Compound; Case; Functional; Remark; Isotropic ¹H hyperfine coupling [MHz]; Principal ¹H hyperfine value (smallest in size) [MHz]; Principal ¹H hyperfine value (middle in size) [MHz]; Principal ¹H hyperfine value (largest in size) [MHz]
low-density amorphous structure of InGaZnO4 at 5.24 grams per cubic centimetre; "H atom (neighbours In at 1.75 Å (which has 3 O); nearest O at 2.97 and 2.97 Å) at an O vacancy holding one H (charge 0; as H on metal; the missing O was bonded to 2 In and 2 Zn; nearest metals In at 2.1 Å, Zn at 2.4 Å, In at 2.4 Å, Zn at 2.6 Å and Ga at 4.1 Å)"; HSE06 on r2SCAN geometries; "not checked against measurements; a learned potential made the glass; this form is never the stable one in HSE06"; 12.6; 6.3; 6.9; 24.5